First-principles data

SrWO2N (space group P1); r²SCAN; plasma energy: 2.88 eV; root-mean-square Fermi velocity: 5.20 ×10⁵ m/s; resistivity–mean free path product (ρλ): 33.4 ×10⁻¹⁶ Ω m²; ħω_p,min: 1.76 eV; ħω_p (max): 3.99 eV; ρ × λ (best axis): 18.8 ×10⁻¹⁶ Ω m²
Ti$_6$Sb$_2$S (space group #189); r²SCAN; plasma energy: 1.97 eV; root-mean-square Fermi velocity: 1.69 ×10⁵ m/s; resistivity–mean free path product (ρλ): 23.7 ×10⁻¹⁶ Ω m²; ħω_p,min: 1.66 eV; ħω_p (max): 2.46 eV; ρ × λ (best axis): 15.4 ×10⁻¹⁶ Ω m²
Pt$_6$Ag$_5$ (space group #12); r²SCAN; plasma energy: 4.38 eV; root-mean-square Fermi velocity: 4.35 ×10⁵ m/s; resistivity–mean free path product (ρλ): 13.2 ×10⁻¹⁶ Ω m²; ħω_p,min: 3.00 eV; ħω_p (max): 5.94 eV; ρ × λ (best axis): 7.61 ×10⁻¹⁶ Ω m²
WCoNi$_4$ (space group #12); r²SCAN; plasma energy: 3.00 eV; root-mean-square Fermi velocity: 2.52 ×10⁵ m/s; resistivity–mean free path product (ρλ): 15.9 ×10⁻¹⁶ Ω m²; ħω_p,min: 2.75 eV; ħω_p (max): 3.22 eV; ρ × λ (best axis): 13.3 ×10⁻¹⁶ Ω m²
Pt$_2$FeGa (space group #123); r²SCAN; plasma energy: 4.62 eV; root-mean-square Fermi velocity: 4.95 ×10⁵ m/s; resistivity–mean free path product (ρλ): 12.7 ×10⁻¹⁶ Ω m²; ħω_p,min: 3.71 eV; ħω_p (max): 6.05 eV; ρ × λ (best axis): 7.89 ×10⁻¹⁶ Ω m²
Zr2Ir3PtSi4 (space group P-4m2); r²SCAN; plasma energy: 3.86 eV; root-mean-square Fermi velocity: 5.72 ×10⁵ m/s; resistivity–mean free path product (ρλ): 19.2 ×10⁻¹⁶ Ω m²; ħω_p,min: 3.22 eV; ħω_p (max): 4.15 eV; ρ × λ (best axis): 16.7 ×10⁻¹⁶ Ω m²
orthorhombic Sc2CuB6 (space group Pbam, No. 55); r²SCAN; plasma energy: 3.08 eV; root-mean-square Fermi velocity: 3.36 ×10⁵ m/s; resistivity–mean free path product (ρλ): 19.6 ×10⁻¹⁶ Ω m²; ħω_p,min: 2.00 eV; ħω_p (max): 4.48 eV; ρ × λ (best axis): 10.0 ×10⁻¹⁶ Ω m²
Ti3FeRh2 (space group Cmmm); r²SCAN; plasma energy: 4.38 eV; root-mean-square Fermi velocity: 3.81 ×10⁵ m/s; resistivity–mean free path product (ρλ): 10.2 ×10⁻¹⁶ Ω m²; ħω_p,min: 3.81 eV; ħω_p (max): 4.76 eV; ρ × λ (best axis): 8.68 ×10⁻¹⁶ Ω m²
Sc$_2$Ni$_2$Zn$_3$ (space group #12); r²SCAN; plasma energy: 4.15 eV; root-mean-square Fermi velocity: 4.36 ×10⁵ m/s; resistivity–mean free path product (ρλ): 13.7 ×10⁻¹⁶ Ω m²; ħω_p,min: 2.79 eV; ħω_p (max): 5.03 eV; ρ × λ (best axis): 9.95 ×10⁻¹⁶ Ω m²
Sr$_6$AgAu$_2$N (space group #14); r²SCAN; plasma energy: 1.55 eV; root-mean-square Fermi velocity: 2.41 ×10⁵ m/s; resistivity–mean free path product (ρλ): 53.9 ×10⁻¹⁶ Ω m²; ħω_p,min: 1.30 eV; ħω_p (max): 1.67 eV; ρ × λ (best axis): 46.0 ×10⁻¹⁶ Ω m²
Fe3Pt (space group Pmmm); r²SCAN; plasma energy: 6.10 eV; root-mean-square Fermi velocity: 5.81 ×10⁵ m/s; resistivity–mean free path product (ρλ): 10.0 ×10⁻¹⁶ Ω m²; ħω_p,min: 5.58 eV; ħω_p (max): 6.51 eV; ρ × λ (best axis): 8.77 ×10⁻¹⁶ Ω m²
Pt$_5$AgZn$_6$ (space group #65); r²SCAN; plasma energy: 6.84 eV; root-mean-square Fermi velocity: 11.0 ×10⁵ m/s; resistivity–mean free path product (ρλ): 12.2 ×10⁻¹⁶ Ω m²; ħω_p,min: 5.94 eV; ħω_p (max): 8.28 eV; ρ × λ (best axis): 8.51 ×10⁻¹⁶ Ω m²
SrPdGa2Ge (space group Cmcm); r²SCAN; plasma energy: 4.48 eV; root-mean-square Fermi velocity: 7.46 ×10⁵ m/s; resistivity–mean free path product (ρλ): 19.0 ×10⁻¹⁶ Ω m²; ħω_p,min: 4.38 eV; ħω_p (max): 4.57 eV; ρ × λ (best axis): 18.9 ×10⁻¹⁶ Ω m²
Y$_3$Ir$_2$Si$_4$ (space group #12); r²SCAN; plasma energy: 2.68 eV; root-mean-square Fermi velocity: 3.57 ×10⁵ m/s; resistivity–mean free path product (ρλ): 26.3 ×10⁻¹⁶ Ω m²; ħω_p,min: 2.16 eV; ħω_p (max): 2.92 eV; ρ × λ (best axis): 22.7 ×10⁻¹⁶ Ω m²
Mn$_3$FeN$_3$ (space group #194); r²SCAN; plasma energy: 1.55 eV; root-mean-square Fermi velocity: 1.83 ×10⁵ m/s; resistivity–mean free path product (ρλ): 40.5 ×10⁻¹⁶ Ω m²; ħω_p,min: 1.46 eV; ħω_p (max): 1.71 eV; ρ × λ (best axis): 39.9 ×10⁻¹⁶ Ω m²
Au6Zn2Al (space group C2/m); r²SCAN; plasma energy: 6.62 eV; root-mean-square Fermi velocity: 11.9 ×10⁵ m/s; resistivity–mean free path product (ρλ): 14.0 ×10⁻¹⁶ Ω m²; ħω_p,min: 6.07 eV; ħω_p (max): 6.88 eV; ρ × λ (best axis): 13.2 ×10⁻¹⁶ Ω m²